Computed values

compound; symmetry; method; result
Fe2Sb3Se; Pm; DFT (r2SCAN); elastic constant (C46) -3.2 GPa
AgMgInSe3; Cm; r²SCAN+rVV10; elastic constant (C46) -5.1 GPa
Sc3ZrRu; C2/m; DFT (r2SCAN); elastic constant (C46) -7.7 GPa
Ir6Ga3Sn2B2; P-62m; DFT (r2SCAN); "elastic constant (C11) 310 GPa; elastic constant (C12) 157 GPa; elastic constant (C13) 120 GPa; elastic constant (C33) 478 GPa; elastic constant (C44) 87.7 GPa"
Y6Bi3As2Te; C2/m; r²SCAN+rVV10; "elastic constant (C44) 70.1 GPa; elastic constant (C55) 37.0 GPa; elastic constant (C66) 34.5 GPa; elastic constant (C15) 15.9 GPa; elastic constant (C25) -9.2 GPa; elastic constant (C35) -7.4 GPa"
CaSc2TiO6; R3; DFT (r2SCAN); "elastic constant (C11) 304 GPa; elastic constant (C12) 148 GPa; elastic constant (C13) 103 GPa; elastic constant (C33) 249 GPa; elastic constant (C44) 73.0 GPa; elastic constant (C14) 9.7 GPa"
BaYAgTe3; P2_1/m; r²SCAN+rVV10; elastic constant (C46) -1.1 GPa
MgCl2·2H2O; C2/m; r²SCAN+rVV10; elastic constant (C46) 6.3 GPa